First-principles data

Formula	Case	Functional	d_As-Ge (new bond, product state) [Å]
Ge(100)-(2×1), with one H on each dimer atom	reaction Ge-H* + AsH3 → Ge-AsH2* + H2, 1.28 nm² cell	r²SCAN+rVV10	2.44